Simulation summary

Task: estimate the GGA-PBEsol result for V<sub>2</sub>O<sub>5</sub> in Cmmm (fixed Ta<sub>2</sub>O<sub>5</sub> cell) (remark: doubtful).
Answer: nearest-neighbor distance averaged over all atoms 1.902 Å

Q: What does GGA-PBEsol give for MoFeIr<sub>2</sub>B<sub>2</sub> in Pmn2<sub>1</sub> ((010) in-plane biaxial strain of +2%, no out-of-plane cell relaxation)?
A: The nearest-neighbor distance averaged over all atoms is 2.274 Å, the smallest first-neighbour distance of iridium is 2.166 Å and the distance from iridium to the furthest atom in its first coordination sphere is 2.270 Å.

Task: estimate the GGA-PBEsol result for a sheet of InBiPBr.
Answer: nearest-neighbor distance averaged over all atoms 2.805 Å, out-of-plane distance between the outermost atoms 4.882 Å, unit-cell parameter a 4.006 Å and average Br-site bond length (3 nearest neighbors) 2.884 Å

Q: What does GGA-PBEsol give for Sc4InAlN6 in Cm (+1.8% shear strain between [100] and [010])?
A: The nearest-neighbor distance averaged over all atoms is 2.163 Å, the smallest first-neighbour distance of indium is 2.234 Å and the distance from indium to the furthest atom in its first coordination sphere is 2.320 Å.

Task: estimate the PBE+D3(BJ) result for GaBNP in R3m (fixed AlBNP cell).
Answer: nearest-neighbor distance averaged over all atoms 1.753 Å and average Ga-site bond length (3 nearest neighbors) 1.950 Å

Task: estimate the rev-vdW-DF2 result for SSeSn₄Te₂ in Pm (keeping the Cd₄SSeTe₂ lattice).
Answer: nearest-neighbor distance averaged over all atoms 2.813 Å and mean first-shell distance ⟨R⟩ for the Sn site 2.940 Å

Task: estimate the GGA-PBE result for ScSi<sub>2</sub>NbO<sub>8</sub> in I-4m2 (fixed LuSi<sub>2</sub>NbO<sub>8</sub> cell).
Answer: nearest-neighbor distance averaged over all atoms 1.736 Å and average Sc-site bond length (8 nearest neighbors) 2.248 Å

Q: What does GGA-PBE give for Na<sub>5</sub>CoSO<sub>2</sub> in P4/mmm ((001) in-plane biaxial strain of -1.5%, no out-of-plane cell relaxation)?
A: The nearest-neighbor distance averaged over all atoms is 2.192 Å, the smallest first-neighbour distance of sodium is 2.268 Å and the distance from sodium to the furthest atom in its first coordination sphere is 2.295 Å.

Task: estimate the rev-vdW-DF2 result for PbZnSSe in P3m1 ([0001] axis strained by +3%, remaining dimensions unchanged).
Answer: nearest-neighbor distance averaged over all atoms 2.591 Å, smallest first-neighbour distance of selenium 2.831 Å and distance from selenium to the furthest atom in its first coordination sphere 3.273 Å

Q: What does GGA-PBE give for Ti<sub>2</sub>MnIr in P4/mmm (fixed Ti<sub>2</sub>MnCo cell)?
A: The nearest-neighbor distance averaged over all atoms is 2.546 Å and the average Ir-site bond length (8 nearest neighbors) is 2.630 Å.

Q: What does GGA-PBEsol give for Cs2S3 in Cmc21 (+2% biaxial strain in the (010) plane, other dimensions held)?
A: The nearest-neighbor distance averaged over all atoms is 2.612 Å, the smallest first-neighbour distance of sulfur is 2.091 Å and the distance from sulfur to the furthest atom in its first coordination sphere is 2.091 Å.

Task: estimate the PBE+D3(BJ) result for VWS₂Se₂ in P3m1, #156 (keeping the TaWS₂Se₂ lattice).
Answer: nearest-neighbor distance averaged over all atoms 2.439 Å and average V-site bond length (6 nearest neighbors) 2.434 Å

Q: What does PBE+D3(BJ) give for ordered Hf<sub>0.5</sub>Zr<sub>0.5</sub>Cl<sub>4</sub> in P2 ([100], [010] shear strain component = +1.5%)?
A: The nearest-neighbor distance averaged over all atoms is 2.388 Å, the smallest first-neighbour distance of zirconium is 2.320 Å and the distance from zirconium to the furthest atom in its first coordination sphere is 2.680 Å.

Q: What does GGA-PBEsol give for a 2D form of VMoSe<sub>3</sub>Te?
A: The nearest-neighbor distance averaged over all atoms is 2.506 Å, the out-of-plane distance between the outermost atoms is 3.520 Å, the unit-cell parameter a is 3.321 Å, the b lattice parameter is 5.723 Å and the average V-site bond length (6 nearest neighbors) is 2.504 Å.

Q: What does GGA-PBE give for Pb2Sn2SeSTe2 in Pm (+1% biaxial strain in the (001) plane, other dimensions held)?
A: The nearest-neighbor distance averaged over all atoms is 3.023 Å, the smallest first-neighbour distance of lead is 2.891 Å and the distance from lead to the furthest atom in its first coordination sphere is 3.468 Å.

Task: estimate the r2SCAN meta-GGA result for ZrBeSi in P6<sub>3</sub>/mmc ((10-10) in-plane biaxial strain of +1.5%, no out-of-plane cell relaxation).
Answer: nearest-neighbor distance averaged over all atoms 2.383 Å, smallest first-neighbour distance of zirconium 2.823 Å and distance from zirconium to the furthest atom in its first coordination sphere 2.853 Å

Q: What does DFT-LDA give for Al<sub>3</sub>V<sub>3</sub>N<sub>8</sub> in P-6 ([1-100], [0001] shear strain component = +0.75%)?
A: The nearest-neighbor distance averaged over all atoms is 1.767 Å, the smallest first-neighbour distance of nitrogen is 1.721 Å and the distance from nitrogen to the furthest atom in its first coordination sphere is 1.911 Å.

Q: What does GGA-PBE give for AlBiFe₂O₆ in R3, #146 (keeping the ScBiFe₂O₆ lattice)?
A: The nearest-neighbor distance averaged over all atoms is 2.005 Å and the average Al-site bond length (6 nearest neighbors) is 1.997 Å.

Q: What does GGA-PBEsol give for rock salt SnSe (fixed PbSe cell)?
A: The nearest-neighbor distance averaged over all atoms is 3.051 Å and the average Sn-site bond length (6 nearest neighbors) is 3.051 Å.

Task: estimate the r2SCAN meta-GGA result for Hf<sub>2</sub>WMo<sub>3</sub>N<sub>6</sub> in P3m1 ([0001] axis strained by +1.6%, remaining dimensions unchanged).
Answer: nearest-neighbor distance averaged over all atoms 2.218 Å, smallest first-neighbour distance of tungsten 2.204 Å and distance from tungsten to the furthest atom in its first coordination sphere 2.213 Å

Q: What does GGA-PBE give for L10 NiFe in P4/mmm (+1% uniaxial strain along [100], other dimensions held)?
A: The nearest-neighbor distance averaged over all atoms is 2.514 Å, the smallest first-neighbour distance of nickel is 2.514 Å and the distance from nickel to the furthest atom in its first coordination sphere is 2.540 Å.

Task: estimate the GGA-PBEsol result for Al<sub>3</sub>As<sub>2</sub>Sb in P3m1 ([11-20], [1-100] shear strain component = +1.5%).
Answer: nearest-neighbor distance averaged over all atoms 2.491 Å, smallest first-neighbour distance of arsenic 2.461 Å and distance from arsenic to the furthest atom in its first coordination sphere 2.512 Å

Q: What does GGA-PBE give for ordered CdS<sub>0.75</sub>Se<sub>0.25</sub> in P-43m ([110] axis strained by +2%, remaining dimensions unchanged)?
A: The nearest-neighbor distance averaged over all atoms is 2.602 Å, the smallest first-neighbour distance of cadmium is 2.591 Å and the distance from cadmium to the furthest atom in its first coordination sphere is 2.681 Å.

Q: What does GGA-PBEsol give for Pb3SeTe2 in P-6m2 (on the lattice of Ca3SeTe2)?
A: The nearest-neighbor distance averaged over all atoms is 3.070 Å and the mean first-shell distance ⟨R⟩ for the Pb site is 3.129 Å.

Task: estimate the GGA-PBE result for FeNiSi<sub>2</sub> in P2<sub>1</sub> ([100] axis strained by +3%, remaining dimensions unchanged).
Answer: nearest-neighbor distance averaged over all atoms 2.321 Å, smallest first-neighbour distance of silicon 2.304 Å and distance from silicon to the furthest atom in its first coordination sphere 2.851 Å

Task: estimate the GGA-PBE result for TiZn<sub>2</sub> in P6<sub>3</sub>/mmc (fixed TiMn<sub>2</sub> cell).
Answer: nearest-neighbor distance averaged over all atoms 2.475 Å and average Zn-site bond length (6 nearest neighbors) 2.384 Å

Q: What does GGA-PBEsol give for BaLa2Cu2O6 in I4/mmm (on the lattice of SrLa2Cu2O6)?
A: The nearest-neighbor distance averaged over all atoms is 2.094 Å and the average Ba-site bond length (8 nearest neighbors) is 2.680 Å.

Q: What does GGA-PBE give for PtNi in R-3m (fixed PtCu cell)?
A: The nearest-neighbor distance averaged over all atoms is 2.676 Å and the average Ni-site bond length (12 nearest neighbors) is 2.706 Å.

Task: estimate the GGA-PBEsol result for Si<sub>3</sub>Ge<sub>2</sub>Sn in P3m1 ((10-10) in-plane biaxial strain of +2.4%, no out-of-plane cell relaxation).
Answer: nearest-neighbor distance averaged over all atoms 2.461 Å, smallest first-neighbour distance of germanium 2.462 Å and distance from germanium to the furthest atom in its first coordination sphere 2.583 Å

Q: What does GGA-PBEsol give for a 2D form of MoO<sub>3</sub> (+2.4% in-plane biaxial strain)?
A: The nearest-neighbor distance averaged over all atoms is 1.765 Å, the out-of-plane distance between the outermost atoms is 6.119 Å, the smallest first-neighbour distance of molybdenum is 1.673 Å and the distance from molybdenum to the furthest atom in its first coordination sphere is 2.212 Å.

Q: What does r2SCAN meta-GGA give for Ta<sub>3</sub>CB<sub>2</sub> in Amm2 (fixed Ta<sub>3</sub>CN<sub>2</sub> cell)?
A: The nearest-neighbor distance averaged over all atoms is 1.926 Å and the average B-site bond length (5 nearest neighbors) is 2.109 Å.

Task: estimate the GGA-PBEsol result for TaMnFe in Amm2 ([100] axis strained by -3%, remaining dimensions unchanged).
Answer: nearest-neighbor distance averaged over all atoms 2.428 Å, smallest first-neighbour distance of manganese 2.264 Å and distance from manganese to the furthest atom in its first coordination sphere 2.435 Å